At the PET-OMat-S (machine-learned potential) level, ordered InP₀.₂₅As₀.₇₅ [No. 115] shows an enthalpy of formation of -0.23 eV per atom. According to WC, AlRbS₂ [No. 40] has an enthalpy of formation of -1.31 eV per atom. At the r²SCAN+D3(BJ) level, NbOI₂ (niobium oxide diiodide) [No. 5] shows an enthalpy of formation of -1.63 eV per atom. According to r²SCAN, La4CoIr3Ge4 [I-42m] has an enthalpy of formation of -0.81 eV per atom. At the GGA-PBEsol level, CaSe₂ [No. 15] shows an enthalpy of formation of -1.29 eV per atom. According to TPSS, SnAu₂MgCa [No. 119] (remark: doubtful: it includes the strain energy of another functional's geometry) has an enthalpy of formation of -0.54 eV per atom. At the PET-OMat-S (machine-learned potential) level, SnZn₂Cs₄Si [No. 38] shows an enthalpy of formation of -0.11 eV per atom. According to PET-MAD-S 1.6 (machine-learned potential), Si₅C [No. 119] has an enthalpy of formation of 0.23 eV per atom. According to GGA-PBEsol, HfZrCu [P4/mmm] has an enthalpy of formation of -0.15 eV per atom. At the GGA-PBEsol level, InAl4P4Sb [R3m] shows an enthalpy of formation of -0.37 eV per atom. At the MS2 level, CaLi₂O₂ [No. 164] (remark: doubtful: it includes the strain energy of another functional's geometry) shows an enthalpy of formation of -2.27 eV per atom. According to optB88-vdW, NiRhW₂ [No. 25] has an enthalpy of formation of -0.06 eV per atom.